DFT results

Formula; Case; Functional; Remark; Result
gaseous PtOCl2; name: dichlorooxoplatinum; ωB97X-D3(BJ); a ground state's spin is unsure; "r(Pt-O) 1.717 Å; Pt–Cl distance (center to ligand) 2.229 Å; angle between two Pt–Cl bonds 148 degrees; Cl–Pt–O valence angle 106 degrees"
the reactant complex of the gas-phase ligand exchange Pt(acac)2 + AlH(CH3)2 → PtH(acac) + Al(acac)(CH3)2; "singlet; acac: acetylacetonate"; ωB97X-D3(BJ); -; "interatomic distance R(Pt-O) for the bond cleaved during the reaction 2.00 Å; Mayer bond order (MBO) of the Pt–O bond cleaved during the reaction 1.02; interatomic distance R(Al-H) for the bond cleaved during the reaction 1.62 Å; Mayer bond order (MBO) of the Al–H bond cleaved during the reaction 0.92; r_Pt–H (bond formed during the reaction) 4.38 Å; Mayer bond order (MBO) of the Pt–H bond created during the reaction 0.00"